Computed values

We ran HSE06 (partly with r²SCAN force constants) + T-matrix and Boltzmann transport on Y<sub>Ga</sub> in ZB gallium(III) arsenide (neutral point defects, number density 1·10²⁰ cm⁻³) (remark: the same calculation in r2SCAN missed its lab check; from a small supercell, whose images affect the defect strongly) and found that its average inverse relaxation time for phonon-defect scattering at 0.5 THz (mass term only) is 0.00081 ns⁻¹, its average inverse relaxation time for phonon-defect scattering at 1 THz (mass term only) is 0.017 ns⁻¹, its average inverse relaxation time for phonon-defect scattering at 1.5 THz (mass term only) is 0.14 ns⁻¹, its average inverse relaxation time for phonon-defect scattering at 2 THz (mass term only) is 1.4 ns⁻¹, its average inverse relaxation time for phonon-defect scattering at 3 THz (mass term only) is 2.6 ns⁻¹ and its average inverse relaxation time for phonon-defect scattering at 4 THz (mass term only) is 0.42 ns⁻¹.
When Ga on Ge's site in diamond-cubic Ge (space group Fd-3m) (charge -1, no free-carrier scattering, 1e20 defects/cm³) is calculated with r²SCAN + T-matrix and Boltzmann transport (remark: this method missed its lab check on dopants that give free carriers), the average inverse relaxation time for phonon-defect scattering at 0.5 THz (mass term only) is 1.8e-05 ns⁻¹, the average inverse relaxation time for phonon-defect scattering at 1 THz (mass term only) is 0.00032 ns⁻¹, the average inverse relaxation time for phonon-defect scattering at 1.5 THz (mass term only) is 0.0022 ns⁻¹, the average inverse relaxation time for phonon-defect scattering at 2 THz (mass term only) is 0.018 ns⁻¹, the average inverse relaxation time for phonon-defect scattering at 3 THz (mass term only) is 0.057 ns⁻¹ and the average inverse relaxation time for phonon-defect scattering at 4 THz (mass term only) is 0.026 ns⁻¹.
We ran HSE06 (partly with r²SCAN force constants) + T-matrix and Boltzmann transport on Ga on Al's site in zinc-blende AlP (space group F-43m) (neutral, 1e20 defects/cm³) (remark: the same calculation in r2SCAN missed its lab check) and found that its average inverse relaxation time for phonon-defect scattering at 1 THz (mass term only) is 0.094 ns⁻¹, its average inverse relaxation time for phonon-defect scattering at 1.5 THz (mass term only) is 0.61 ns⁻¹, its average inverse relaxation time for phonon-defect scattering at 2 THz (mass term only) is 2.8 ns⁻¹, its average inverse relaxation time for phonon-defect scattering at 3 THz (mass term only) is 60 ns⁻¹, its average inverse relaxation time for phonon-defect scattering at 4 THz (mass term only) is 65 ns⁻¹ and its average inverse relaxation time for phonon-defect scattering at 6 THz (mass term only) is 36 ns⁻¹.
We ran r²SCAN + T-matrix and Boltzmann transport on Si<sub>Zn</sub> in wurtzite zinc(II) oxide (N<sub>defect</sub> = 1e20 cm^-3, charge state +2, free-carrier scattering omitted) (remark: this method missed its lab check on dopants that give free carriers) and found that its average inverse relaxation time for phonon-defect scattering at 1.5 THz (mass term only) is 0.27 ns⁻¹, its average inverse relaxation time for phonon-defect scattering at 2 THz (mass term only) is 0.84 ns⁻¹, its average inverse relaxation time for phonon-defect scattering at 3 THz (mass term only) is 8.0 ns⁻¹ and its average inverse relaxation time for phonon-defect scattering at 4 THz (mass term only) is 21 ns⁻¹.
When Be<sub>Zn</sub> in zinc-blende ZnSe (space group F-43m, No. 216) (neutral point defects, number density 1·10²⁰ cm⁻³) is calculated with PBEsol (partly with r²SCAN force constants) + T-matrix and Boltzmann transport (remark: the same calculation in r2SCAN missed its lab check; a lower structure may have been missed; this charge state may not be the stable one), the average inverse relaxation time for phonon-defect scattering at 0.5 THz (mass term only) is 0.014 ns⁻¹, the average inverse relaxation time for phonon-defect scattering at 1 THz (mass term only) is 0.28 ns⁻¹, the average inverse relaxation time for phonon-defect scattering at 1.5 THz (mass term only) is 2.2 ns⁻¹, the average inverse relaxation time for phonon-defect scattering at 2 THz (mass term only) is 13 ns⁻¹ and the average inverse relaxation time for phonon-defect scattering at 3 THz (mass term only) is 51 ns⁻¹.
When Hf<sub>Ge</sub> in rutile germania (space group P4<sub>2</sub>/mnm, No. 136) (neutral point defects, number density 1·10²⁰ cm⁻³) is calculated with HSE06 (partly with r²SCAN force constants) + T-matrix and Boltzmann transport (remark: the same calculation in r2SCAN missed its lab check), the average inverse relaxation time for phonon-defect scattering at 1.5 THz (mass term only) is 0.41 ns⁻¹, the average inverse relaxation time for phonon-defect scattering at 2 THz (mass term only) is 1.6 ns⁻¹, the average inverse relaxation time for phonon-defect scattering at 3 THz (mass term only) is 20 ns⁻¹, the average inverse relaxation time for phonon-defect scattering at 4 THz (mass term only) is 130 ns⁻¹, the average inverse relaxation time for phonon-defect scattering at 6 THz (mass term only) is 45 ns⁻¹ and the average inverse relaxation time for phonon-defect scattering at 8 THz (mass term only) is 30 ns⁻¹.
We ran PBEsol (partly with r²SCAN force constants) + T-matrix and Boltzmann transport on Sb on Ga's site in β-Ga2O3 (space group C2/m) (octahedral Ga site, neutral, 1e20 defects/cm³) (remark: the same calculation in r2SCAN missed its lab check) and found that its average inverse relaxation time for phonon-defect scattering at 1.5 THz (mass term only) is 0.34 ns⁻¹, its average inverse relaxation time for phonon-defect scattering at 2 THz (mass term only) is 1.6 ns⁻¹, its average inverse relaxation time for phonon-defect scattering at 3 THz (mass term only) is 17 ns⁻¹, its average inverse relaxation time for phonon-defect scattering at 4 THz (mass term only) is 27 ns⁻¹ and its average inverse relaxation time for phonon-defect scattering at 6 THz (mass term only) is 12 ns⁻¹.
We ran HSE06 (partly with r²SCAN force constants) + T-matrix and Boltzmann transport on Co<sub>Si</sub> in 4H-silicon carbide (4H phase, 1×10²⁰ cm⁻³ defects on Si h sites, charge state +1, without free-carrier scattering) (remark: the same calculation in r2SCAN missed its lab check on dopants that give free carriers; from a small supercell, whose images affect the defect strongly) and found that its average inverse relaxation time for phonon-defect scattering at 2 THz (mass term only) is 0.094 ns⁻¹, its average inverse relaxation time for phonon-defect scattering at 3 THz (mass term only) is 0.56 ns⁻¹, its average inverse relaxation time for phonon-defect scattering at 4 THz (mass term only) is 2.3 ns⁻¹, its average inverse relaxation time for phonon-defect scattering at 6 THz (mass term only) is 30 ns⁻¹, its average inverse relaxation time for phonon-defect scattering at 8 THz (mass term only) is 110 ns⁻¹ and its average inverse relaxation time for phonon-defect scattering at 12 THz (mass term only) is 49 ns⁻¹.
We ran HSE06 (partly with r²SCAN force constants) + T-matrix and Boltzmann transport on Cu<sub>Mg</sub> in rock-salt magnesia (N<sub>defect</sub> = 1e20 cm^-3, charge state -1, free-carrier scattering omitted) (remark: the same calculation in r2SCAN missed its lab check on dopants that give free carriers) and found that its average inverse relaxation time for phonon-defect scattering at 2 THz (mass term only) is 0.29 ns⁻¹, its average inverse relaxation time for phonon-defect scattering at 3 THz (mass term only) is 2.1 ns⁻¹, its average inverse relaxation time for phonon-defect scattering at 4 THz (mass term only) is 12 ns⁻¹, its average inverse relaxation time for phonon-defect scattering at 6 THz (mass term only) is 170 ns⁻¹, its average inverse relaxation time for phonon-defect scattering at 8 THz (mass term only) is 37 ns⁻¹ and its average inverse relaxation time for phonon-defect scattering at 12 THz (mass term only) is 18 ns⁻¹.
We ran PBEsol (partly with r²SCAN force constants) + T-matrix and Boltzmann transport on Sb on Si's site in beta-Si3N4 (space group P63/m) (charge -1, Sb relaxed off the site, like an interstitial beside a vacancy, no free-carrier scattering, 1e20 defects/cm³) (remark: the same calculation in r2SCAN missed its lab check on dopants that give free carriers; this method makes the pure crystal's conductivity far too high) and found that its average inverse relaxation time for phonon-defect scattering at 2 THz (mass term only) is 2.4 ns⁻¹, its average inverse relaxation time for phonon-defect scattering at 3 THz (mass term only) is 22 ns⁻¹, its average inverse relaxation time for phonon-defect scattering at 4 THz (mass term only) is 95 ns⁻¹, its average inverse relaxation time for phonon-defect scattering at 6 THz (mass term only) is 160 ns⁻¹, its average inverse relaxation time for phonon-defect scattering at 8 THz (mass term only) is 80 ns⁻¹ and its average inverse relaxation time for phonon-defect scattering at 12 THz (mass term only) is 62 ns⁻¹.
When Ti on B's site in zinc-blende BP (space group F-43m) (charge +1, Ti relaxed off the site, no free-carrier scattering, 1e20 defects/cm³) is calculated with HSE06 (partly with r²SCAN force constants) + T-matrix and Boltzmann transport (remark: the same calculation in r2SCAN missed its lab check on dopants that give free carriers; from a small supercell, whose images affect the defect strongly), the average inverse relaxation time for phonon-defect scattering at 1.5 THz (mass term only) is 0.051 ns⁻¹, the average inverse relaxation time for phonon-defect scattering at 2 THz (mass term only) is 0.17 ns⁻¹, the average inverse relaxation time for phonon-defect scattering at 3 THz (mass term only) is 1.1 ns⁻¹, the average inverse relaxation time for phonon-defect scattering at 4 THz (mass term only) is 4.9 ns⁻¹, the average inverse relaxation time for phonon-defect scattering at 6 THz (mass term only) is 89 ns⁻¹ and the average inverse relaxation time for phonon-defect scattering at 8 THz (mass term only) is 77 ns⁻¹.
When Ru<sub>B</sub> in cubic boron arsenide (N<sub>defect</sub> = 1e20 cm^-3, charge state +1, free-carrier scattering omitted) is calculated with PBEsol (partly with r²SCAN force constants) + T-matrix and Boltzmann transport (remark: the same calculation in r2SCAN missed its lab check on dopants that give free carriers; from a small supercell, whose images affect the defect strongly), the average inverse relaxation time for phonon-defect scattering at 1.5 THz (mass term only) is 0.45 ns⁻¹, the average inverse relaxation time for phonon-defect scattering at 2 THz (mass term only) is 1.8 ns⁻¹, the average inverse relaxation time for phonon-defect scattering at 3 THz (mass term only) is 24 ns⁻¹, the average inverse relaxation time for phonon-defect scattering at 4 THz (mass term only) is 88 ns⁻¹, the average inverse relaxation time for phonon-defect scattering at 6 THz (mass term only) is 27 ns⁻¹ and the average inverse relaxation time for phonon-defect scattering at 8 THz (mass term only) is 29 ns⁻¹.
When Sc<sub>In</sub> in bixbyite indium(III) oxide (space group Ia-3, No. 206) (In site with C2 symmetry, neutral charge state, defect concentration 1 × 10²⁰ cm⁻³) is calculated with r²SCAN + T-matrix and Boltzmann transport (remark: this method missed its lab check), the average inverse relaxation time for phonon-defect scattering at 0.5 THz (mass term only) is 0.0057 ns⁻¹, the average inverse relaxation time for phonon-defect scattering at 1 THz (mass term only) is 0.086 ns⁻¹, the average inverse relaxation time for phonon-defect scattering at 1.5 THz (mass term only) is 0.42 ns⁻¹, the average inverse relaxation time for phonon-defect scattering at 2 THz (mass term only) is 1.3 ns⁻¹, the average inverse relaxation time for phonon-defect scattering at 3 THz (mass term only) is 6.8 ns⁻¹ and the average inverse relaxation time for phonon-defect scattering at 4 THz (mass term only) is 26 ns⁻¹.
When Ti<sub>Ga</sub> in indium gallium zinc oxide (space group R3m, No. 160) (ordered structure, +1 charge state, defect concentration 1×10²⁰ cm⁻³, electron-phonon scattering neglected) is calculated with r²SCAN + T-matrix and Boltzmann transport (remark: this method missed its lab check on dopants that give free carriers; the real, disordered material conducts heat much less well), the average inverse relaxation time for phonon-defect scattering at 0.5 THz (mass term only) is 0.00056 ns⁻¹, the average inverse relaxation time for phonon-defect scattering at 1 THz (mass term only) is 0.0085 ns⁻¹, the average inverse relaxation time for phonon-defect scattering at 1.5 THz (mass term only) is 0.044 ns⁻¹, the average inverse relaxation time for phonon-defect scattering at 2 THz (mass term only) is 0.13 ns⁻¹, the average inverse relaxation time for phonon-defect scattering at 3 THz (mass term only) is 0.25 ns⁻¹ and the average inverse relaxation time for phonon-defect scattering at 4 THz (mass term only) is 1.1 ns⁻¹.
When O<sub>C</sub> in cubic diamond (carbon) (q = +1, S = 1/2, n<sub>def</sub> = 1 × 10²⁰ cm⁻³, no scattering by free electrons or holes) is calculated with PBEsol (partly with r²SCAN force constants) + T-matrix and Boltzmann transport (remark: the same calculation in r2SCAN missed its lab check on dopants that give free carriers; leaves out scattering by the defect's spin or reorientation; from a small supercell, whose images affect the defect strongly), the average inverse relaxation time for phonon-defect scattering at 4 THz (mass term only) is 0.0051 ns⁻¹, the average inverse relaxation time for phonon-defect scattering at 6 THz (mass term only) is 0.028 ns⁻¹, the average inverse relaxation time for phonon-defect scattering at 8 THz (mass term only) is 0.097 ns⁻¹, the average inverse relaxation time for phonon-defect scattering at 12 THz (mass term only) is 0.71 ns⁻¹, the average inverse relaxation time for phonon-defect scattering at 16 THz (mass term only) is 4.5 ns⁻¹ and the average inverse relaxation time for phonon-defect scattering at 24 THz (mass term only) is 9.6 ns⁻¹.
When Si on Al's site in wurtzite AlN (space group P63mc) (charge +1, no free-carrier scattering, 1e20 defects/cm³) is calculated with r²SCAN + T-matrix and Boltzmann transport (remark: this method missed its lab check on dopants that give free carriers), the average inverse relaxation time for phonon-defect scattering at 2 THz (mass term only) is 0.00019 ns⁻¹, the average inverse relaxation time for phonon-defect scattering at 3 THz (mass term only) is 0.0010 ns⁻¹, the average inverse relaxation time for phonon-defect scattering at 4 THz (mass term only) is 0.0035 ns⁻¹, the average inverse relaxation time for phonon-defect scattering at 6 THz (mass term only) is 0.025 ns⁻¹, the average inverse relaxation time for phonon-defect scattering at 8 THz (mass term only) is 0.18 ns⁻¹ and the average inverse relaxation time for phonon-defect scattering at 12 THz (mass term only) is 0.26 ns⁻¹.
We ran PBEsol (partly with r²SCAN force constants) + T-matrix and Boltzmann transport on S<sub>O</sub> in m-hafnia (1 × 10²⁰ cm⁻³ of neutral defects on threefold O sites, S in a relaxed off-centre position) (remark: the same calculation in r2SCAN missed its lab check; the host's anharmonic force constants fit less well than usual) and found that its average inverse relaxation time for phonon-defect scattering at 1.5 THz (mass term only) is 0.011 ns⁻¹, its average inverse relaxation time for phonon-defect scattering at 2 THz (mass term only) is 0.036 ns⁻¹, its average inverse relaxation time for phonon-defect scattering at 3 THz (mass term only) is 0.33 ns⁻¹, its average inverse relaxation time for phonon-defect scattering at 4 THz (mass term only) is 3.3 ns⁻¹, its average inverse relaxation time for phonon-defect scattering at 6 THz (mass term only) is 16 ns⁻¹ and its average inverse relaxation time for phonon-defect scattering at 8 THz (mass term only) is 29 ns⁻¹.
When Ru on Si's site in zinc-blende GeSi (space group F-43m) (ordered model, neutral, 1e20 defects/cm³) is calculated with HSE06 (partly with r²SCAN force constants) + T-matrix and Boltzmann transport (remark: the same calculation in r2SCAN missed its lab check; from a small supercell, whose images affect the defect strongly; the real, disordered material conducts heat much less well), the average inverse relaxation time for phonon-defect scattering at 0.5 THz (mass term only) is 0.0098 ns⁻¹, the average inverse relaxation time for phonon-defect scattering at 1 THz (mass term only) is 0.19 ns⁻¹, the average inverse relaxation time for phonon-defect scattering at 1.5 THz (mass term only) is 1.3 ns⁻¹, the average inverse relaxation time for phonon-defect scattering at 2 THz (mass term only) is 8.7 ns⁻¹, the average inverse relaxation time for phonon-defect scattering at 3 THz (mass term only) is 44 ns⁻¹ and the average inverse relaxation time for phonon-defect scattering at 4 THz (mass term only) is 20 ns⁻¹.
We ran PBEsol (partly with r²SCAN force constants) + T-matrix and Boltzmann transport on Ta<sub>B</sub> in cubic boron nitride (neutral defect with 2 unpaired electrons, concentration 1 × 10²⁰ cm⁻³) (remark: the same calculation in r2SCAN missed its lab check; leaves out scattering by the defect's spin or reorientation; rough, as a distortion around the defect is nearly unstable; the force constants are rough) and found that its average inverse relaxation time for phonon-defect scattering at 3 THz (mass term only) is 9.6 ns⁻¹, its average inverse relaxation time for phonon-defect scattering at 4 THz (mass term only) is 85 ns⁻¹, its average inverse relaxation time for phonon-defect scattering at 6 THz (mass term only) is 520 ns⁻¹, its average inverse relaxation time for phonon-defect scattering at 8 THz (mass term only) is 110 ns⁻¹, its average inverse relaxation time for phonon-defect scattering at 12 THz (mass term only) is 54 ns⁻¹ and its average inverse relaxation time for phonon-defect scattering at 16 THz (mass term only) is 58 ns⁻¹.
When Na<sub>Ga</sub> in zinc-blende gallium(III) phosphide (N<sub>defect</sub> = 1e20 cm^-3, charge state -2, free-carrier scattering omitted) is calculated with PBEsol (partly with r²SCAN force constants) + T-matrix and Boltzmann transport (remark: the same calculation in r2SCAN missed its lab check on dopants that give free carriers), the average inverse relaxation time for phonon-defect scattering at 0.5 THz (mass term only) is 0.0049 ns⁻¹, the average inverse relaxation time for phonon-defect scattering at 1 THz (mass term only) is 0.083 ns⁻¹, the average inverse relaxation time for phonon-defect scattering at 1.5 THz (mass term only) is 0.47 ns⁻¹, the average inverse relaxation time for phonon-defect scattering at 2 THz (mass term only) is 1.9 ns⁻¹ and the average inverse relaxation time for phonon-defect scattering at 3 THz (mass term only) is 22 ns⁻¹.
We ran PBEsol (partly with r²SCAN force constants) + T-matrix and Boltzmann transport on Te<sub>Si</sub> in diamond cubic silicon (space group Fd-3m, No. 227) (N<sub>defect</sub> = 1e20 cm^-3, charge state +2, free-carrier scattering omitted) (remark: the same calculation in r2SCAN missed its lab check on dopants that give free carriers) and found that its average inverse relaxation time for phonon-defect scattering at 1 THz (mass term only) is 0.51 ns⁻¹, its average inverse relaxation time for phonon-defect scattering at 1.5 THz (mass term only) is 4.0 ns⁻¹, its average inverse relaxation time for phonon-defect scattering at 2 THz (mass term only) is 30 ns⁻¹, its average inverse relaxation time for phonon-defect scattering at 3 THz (mass term only) is 140 ns⁻¹, its average inverse relaxation time for phonon-defect scattering at 4 THz (mass term only) is 53 ns⁻¹ and its average inverse relaxation time for phonon-defect scattering at 6 THz (mass term only) is 52 ns⁻¹.
We ran HSE06 (partly with r²SCAN force constants) + T-matrix and Boltzmann transport on Sr<sub>Al</sub> in α-aluminum oxide (space group R-3c, No. 167) (charge state -1, off-center Sr, free-carrier scattering neglected, defect concentration 1×10²⁰ cm⁻³) (remark: the same calculation in r2SCAN missed its lab check on dopants that give free carriers) and found that its average inverse relaxation time for phonon-defect scattering at 2 THz (mass term only) is 0.46 ns⁻¹, its average inverse relaxation time for phonon-defect scattering at 3 THz (mass term only) is 3.4 ns⁻¹, its average inverse relaxation time for phonon-defect scattering at 4 THz (mass term only) is 20 ns⁻¹, its average inverse relaxation time for phonon-defect scattering at 6 THz (mass term only) is 200 ns⁻¹, its average inverse relaxation time for phonon-defect scattering at 8 THz (mass term only) is 82 ns⁻¹ and its average inverse relaxation time for phonon-defect scattering at 12 THz (mass term only) is 40 ns⁻¹.
We ran r²SCAN + T-matrix and Boltzmann transport on Sn<sub>Zr</sub> in m-zirconium dioxide (neutral point defects, number density 1·10²⁰ cm⁻³) (remark: this method missed its lab check; the host's anharmonic force constants fit less well than usual) and found that its average inverse relaxation time for phonon-defect scattering at 1.5 THz (mass term only) is 0.051 ns⁻¹, its average inverse relaxation time for phonon-defect scattering at 2 THz (mass term only) is 0.18 ns⁻¹, its average inverse relaxation time for phonon-defect scattering at 3 THz (mass term only) is 1.7 ns⁻¹, its average inverse relaxation time for phonon-defect scattering at 4 THz (mass term only) is 6.2 ns⁻¹, its average inverse relaxation time for phonon-defect scattering at 6 THz (mass term only) is 7.0 ns⁻¹ and its average inverse relaxation time for phonon-defect scattering at 8 THz (mass term only) is 7.6 ns⁻¹.
When Si<sub>Be</sub> in wurtzite beryllia (space group P6<sub>3</sub>mc, No. 186) (N<sub>defect</sub> = 1e20 cm^-3, charge state +2, free-carrier scattering omitted) is calculated with PBEsol (partly with r²SCAN force constants) + T-matrix and Boltzmann transport (remark: the same calculation in r2SCAN missed its lab check on dopants that give free carriers; the force constants are rough), the average inverse relaxation time for phonon-defect scattering at 3 THz (mass term only) is 0.28 ns⁻¹, the average inverse relaxation time for phonon-defect scattering at 4 THz (mass term only) is 1.0 ns⁻¹, the average inverse relaxation time for phonon-defect scattering at 6 THz (mass term only) is 8.9 ns⁻¹, the average inverse relaxation time for phonon-defect scattering at 8 THz (mass term only) is 62 ns⁻¹, the average inverse relaxation time for phonon-defect scattering at 12 THz (mass term only) is 48 ns⁻¹ and the average inverse relaxation time for phonon-defect scattering at 16 THz (mass term only) is 75 ns⁻¹.
When Na<sub>Sn</sub> in cassiterite (stannic oxide) (N<sub>defect</sub> = 1e20 cm^-3, charge state -3, free-carrier scattering omitted) is calculated with HSE06 (partly with r²SCAN force constants) + T-matrix and Boltzmann transport (remark: the same calculation in r2SCAN missed its lab check on dopants that give free carriers; the change in the bonds probably reaches beyond the atoms calculated), the average inverse relaxation time for phonon-defect scattering at 1.5 THz (mass term only) is 0.45 ns⁻¹, the average inverse relaxation time for phonon-defect scattering at 2 THz (mass term only) is 1.4 ns⁻¹, the average inverse relaxation time for phonon-defect scattering at 3 THz (mass term only) is 7.8 ns⁻¹, the average inverse relaxation time for phonon-defect scattering at 4 THz (mass term only) is 27 ns⁻¹, the average inverse relaxation time for phonon-defect scattering at 6 THz (mass term only) is 60 ns⁻¹ and the average inverse relaxation time for phonon-defect scattering at 8 THz (mass term only) is 33 ns⁻¹.